HfMnRhRu (P-42m) | PET-OMat-S (machine-learned potential) | incompressibility: 180 GPa
Hg4SSe3 (P3m1) | PET-OMat-S (machine-learned potential) | incompressibility: 43 GPa